First-principles data

## Na4LiV3O8 (C2/m)
r²SCAN+U results
splitting between the top valence band and the next same-spin band: 0.12 eV

## trigonal KVMoF6 (P312, trigonal)
r²SCAN+U results
E_above_hull: 45 meV per atom
density: 3.33 g cm⁻³

## Zr5FeSn3 (P63/mcm)
r2SCAN results
ΔEf: -0.54 eV/atom

## monoclinic C8H6AgN3O2 (P21/c, monoclinic)
r²SCAN+rVV10 results
mean Ag Bader volume: 23.7 Å^3
mean C Bader volume: 9.2 Å^3
mean O Bader volume: 16.5 Å^3
mean N Bader volume: 11.2 Å^3
mean H Bader volume: 5.8 Å^3

## monoclinic LaCu2Sn2 (P21/m, monoclinic)
r2SCAN results
ε2^inter(3 eV): 14
ε2^inter(5 eV): 8.3

## hexagonal Zr3PtAl3Si2 (P-62m, hexagonal)
r2SCAN results
size of the spin moment per zirconium atom with spin-orbit interaction included: 0.15 μ_B
net spin magnetisation including spin-orbit coupling: 0.86 μB per formula unit

## rhombohedral SnBiAs2 (R3m, rhombohedral)
r²SCAN+rVV10 results
ΔEf: 0.05 eV/atom

## orthorhombic MgRuAs (Pnma, orthorhombic)
r2SCAN results
ε2^inter(0.5 eV): 19
ε2^inter(0.75 eV): 15
ε2^inter(1 eV): 16
ε2^inter(1.25 eV): 24
ε2^inter(1.5 eV): 20
ε2^inter(2 eV): 16